{"compound": "mono-H-terminated Si(100)-(2×1) (one H bonded to each dimer atom)", "system": "etch step (*Si)2(*SiH)Si(OH) + HF(g) → (*Si)2SiF(OH) + *SiH2 (HF breaking the Si-Si dimer bond), 1.18 nm² cell", "method": "r²SCAN+rVV10", "length of the newly formed Si-F bond in the product [angstrom]": 1.61, "length of the newly formed Si-H bond in the product [angstrom]": 1.48}
{"compound": "amorphous Al2O3 with 7.2 F per nm²", "system": "reaction SiMe3(NMe2) → SiMe3* + NMe2* (SiMe3(NMe2) = (dimethylamino)trimethylsilane), 1.11 nm² cell", "method": "r²SCAN+rVV10", "remark": "a product has no bond to the surface, and might desorb; one patch of a glass that a learned potential made; the slab has a lower form", "length of the new Si-F bond in the product [angstrom]": 1.63, "length of the new N-Al bond in the product [angstrom]": 1.89}
{"compound": "hydroxylated α-cristobalite SiO₂(101) (4.9 OH/nm², single silanols)", "system": "etch step (*O)3Si(CH3) + HF(g) → (*O)2SiF(CH3) + *OH (HF breaking the Si-O back bond), 1.63 nm² cell", "method": "r²SCAN+rVV10", "length of the newly formed Si–F bond in the product [angstrom]": 1.61, "length of the newly formed O–H bond in the product [angstrom]": 0.96}
{"compound": "OH/4H-SiC(0001) (1 OH per surface Si site)", "system": "etch step (*C)3Si(OH) + HF(g) + HF(g) → (*C)2SiF(OH) + *CH + HF(g) (HF breaking the Si-C back bond, with a second HF as the proton's relay), 0.98 nm² cell", "method": "r²SCAN+rVV10", "remark": "on the hexagonally stacked one of this polytype's two terraces", "length of the newly formed Si–F bond in the product [angstrom]": 1.65, "length of the newly formed C–H bond in the product [angstrom]": 1.08}
{"compound": "β-Si3N4(0001) with 6.0 OH and 6.0 NH per nm²", "system": "etch step (*N)2(*NH)SiF + HF(g) → (*N)(*NH)SiF2 + *NH (HF breaking the Si-N back bond (to *N)), 1.50 nm² cell", "method": "r²SCAN+rVV10", "remark": "the surface is metastable, as it has a lower form", "length of the newly formed Si–F bond in the product [angstrom]": 1.60, "length of the newly formed N–H bond in the product [angstrom]": 1.01}
{"compound": "(100)-oriented Si₀.₅Ge₀.₅ with a 2×1 surface whose dimer atoms each carry one H", "system": "etch step (*Ge)2(*GeH)SiH + F2(g) → (*Ge)(*GeH)SiHF + *GeF (F2 breaking the Si-Ge back bond), at the Si that starts bonded to H at 1.49, Ge at 2.38, Ge at 2.39 and Ge at 2.45 Å, whose 2.39 Å bond breaks, 1.22 nm² cell", "method": "r²SCAN+rVV10", "remark": "one random arrangement of the alloy", "length of the newly formed Si–F bond in the product [angstrom]": 1.60, "length of the newly formed Ge–F bond in the product [angstrom]": 1.80}